DFT results

[r2SCAN+rVV10] bare W(110), surface W atom (bonded to 10 W, and to Si of the adsorbate; level with the adsorbate-free surface's top heavy atom) beside reacted Si2Cl6 (split into ClSi (on W), Cl2Si (on W) and 3 × Cl (on W)), coverage 0.88 per nm² (remark: other products may be lower): shortest W–W bond length = 2.67 Å, longest W-W bond distance = 3.24 Å, length of the W-Si bond to the adsorbed species = 2.45 Å